{"compound": "(112) AlFe₆Ge surface", "space_group": "P4/mmm", "method": "r2SCAN", "work function [eV]": 4.68}
{"compound": "Ir₅La₂B₄", "space_group": "Fmmm", "method": "r2SCAN", "formation energy [eV per atom]": -0.81}